{"formula": "Cu2Ta4O11", "sg": "No. 15", "xc": "r2SCAN", "shear modulus G [GPa]": 44, "Young's modulus [GPa]": 124}
{"formula": "Sc3GaO", "sg": "No. 221", "case": "gap: HSE06", "xc": "r2SCAN, with independent particles", "thickness giving an optical density (OD) of 3 at a wavelength of 193 nm [nm]": 53, "n_film(193 nm)": 0.94, "optical constant k of the film at 193 nm": 2.12}
{"formula": "TiMo(PO4)3", "sg": "Cc", "xc": "r2SCAN", "heat of formation [eV atom⁻¹]": -2.48}
{"formula": "RuSi2", "sg": "No. 64", "xc": "strained cells' levels (r2SCAN, without spin-orbit coupling)", "electron deformation potential [eV]": 2.5}